DFT results

We ran PBEsol ΔSCF on r2SCAN+rVV10 geometries on an O atom (in a molecule with no bond to the surface; bonded to H and C; donating an H bond to O) of intact adsorbed HCOOH on (101) surface of α-cristobalite SiO2 with a single-silanol density of 4.9 nm⁻² (at a coverage of 0.61/nm²) (remark: its lab check passed, but had no case like this) and found that its core-level O 1s binding energy (from the vacuum level of the adsorbate-free surface, calibrated to one measured line) is 539.90 eV and its core-level O 1s binding-energy shift (relative to the substrate's own line) is 1.96 eV.
When a surface O atom (bonded to 2 Al, and to O of the adsorbate; 3.3 Å below the adsorbate-free surface's top heavy atom) beside adsorbed atomic O on non-crystalline Al2O3 carrying 7.2 OH per nm² of surface (at a coverage of 0.90/nm²) is calculated with HSE06 ΔSCF on r2SCAN+rVV10 geometries (remark: one small patch, and a learned potential made the glass; the surface is metastable, as it has a lower form; at best metastable, as a reacted form is lower; a bond of the surface opens; less sure, as electrons probably drifted into a level that the hole pulls down), the core-level O 1s binding energy (from the vacuum level of the adsorbate-free surface, calibrated to one measured line) is 538.09 eV and the core-level O 1s binding-energy shift (relative to the substrate's own line) is 2.10 eV.
When an O atom (bonded to H and C, and to Hf of the surface; donating an H bond to O) of intact adsorbed iPrOH on clean monoclinic HfO2(-111) surface (at a coverage of 0.76/nm²) is calculated with r2SCAN ΔSCF on r2SCAN+rVV10 geometries (remark: its lab check passed, but had no case like this), the core-level O 1s binding energy (from the vacuum level of the adsorbate-free surface, calibrated to one measured line) is 537.69 eV, the core-level O 1s binding-energy shift (relative to the substrate's own line) is 2.21 eV, the initial-state part of the O 1s shift (relative to the substrate's own line) is 1.11 eV and the final-state (screening) part of the O 1s shift (relative to the substrate's own line) is 1.10 eV.
When an O atom (in HO2; bonded to O, and to 2 Ru of the surface) of reacted O2 (turned into HO2 (with H from the slab, on Ru)) on Ru(0001) fully covered with fcc-site H (at a coverage of 0.99/nm²) is calculated with RPBE ΔSCF on r2SCAN+rVV10 geometries (remark: other products may be lower), the core-level O 1s binding energy (from the Fermi level, calibrated to one measured line) is 531.32 eV.